DFT results

| Formula | Symmetry | Case | Theory | Result |
|---|---|---|---|---|
| Bi₄S₅Se(010) | No. 12 | 4.0 Å thick film | HSE06 hybrid DFT | ionization potential 6.06 eV |
| NaGeP(112̄0) | No. 186 | 5.4 Å thick film | r2SCAN+rVV10 | electron affinity 2.90 eV |
| YGeS | No. 139 | - | HISS | density of states within about 0.2 eV of the Fermi level 0.265 states/eV per atom |
| Au₇Ag₆ | No. 166 | - | rMS-RPBEl | density of states within about 0.4 eV of the Fermi level 0.258 states/eV per atom |